Calculated properties

HSE06 (partly with r2SCAN force constants) + T-matrix and Boltzmann transport run on rhombohedral Ga1 In1 O4 Zn1 in R3m, no. 160, Fe-for-In substitution, ordered host, defect charge +2, spin moment 3 μB per defect, carrier scattering of phonons omitted, defect density 1E20/cm³, direction-averaged (remark: the same calculation in r2SCAN missed its lab check on dopants that give free carriers; the defect's scattering is probably a little low; leaves out scattering by the defect's spin or reorientation; the change in the bonds probably reaches beyond the atoms calculated; the real, disordered material conducts heat much less well) finished: phonon thermal conductivity at room temperature with defect-induced force-constant changes but no mass difference = 21.1 W/(m·K)
r2SCAN + T-matrix and Boltzmann transport run on 4H-SiC in P63mc, no. 186, Gd-for-Si substitution, 4H phase, silicon k position, q = -1, orientation-averaged, no scattering by free electrons or holes (remark: this method missed its lab check on dopants that give free carriers; the defect's scattering is probably a little low; rough, as it's largely extrapolated to long waves) finished: lattice part of the thermal conductivity at room temperature with 1 × 10²¹ defects per cm³ = 37.4 W/(m·K)